## SrBe2N2 (I4/mcm, No. 140)
an optimally tuned hybrid (PBE-based, with a spin-orbit correction) results
computed excess of the least direct gap over the band gap, by the optimally tuned hybrid: 0.12 eV

## MnTiO2F2 (I41md, No. 109)
r2SCAN+U results
formation energy: -3.10 eV/atom

## wurtzite CdSe
HSEsol results
computed band gap: 1.48 eV
expt.: band gap 1.8 eV (hexagonal)

## Rb2TeSe4 (Cmcm, No. 63)
r2SCAN+rVV10 results
energy given off on taking up O2: 3.27 eV per molecule
mass that the first step takes up as O2: 6.5 %

## RaTe2 (I4/mcm, No. 140)
HSE06 results
computed least direct gap: 1.91 eV

## NaAlS2 (R-3m)
HSEsol results
formation energy: -1.35 eV/atom

## Li2MgSnSe4 (I-4, No. 82)
HSEsol results
volume: 25.1 Å³/atom

## Ho2V2O7 pyrochlore
r2SCAN+U results
density: 7.31 g/cm³
energy above competing phases: 41 meV/atom

## AgCu3SiS4 (P-43m, No. 215)
PBE results
formation energy: -0.21 eV/atom

## K5Na3O4 (I-42m, No. 121)
HSE06 results
formation energy: -1.00 eV/atom

## (C6H2O2Cl2)(Br2) (P-1, No. 2)
r2SCAN+D4 results
volume: 17.1 Å³/atom

## NaCd2InTe4 (I-42m, No. 121)
HSE06 results
volume: 36.9 Å³/atom